First-principles data

With PBEsol on rescaled r2SCAN geometries, we obtain for Al2Sc (Fd-3m) a bulk electronic density of states at E_F of 0.627 states/(eV atom).

With RPBE on rescaled r2SCAN geometries, we obtain for Re (P63/mmc) a bulk electronic density of states at E_F of 0.775 states/(eV atom).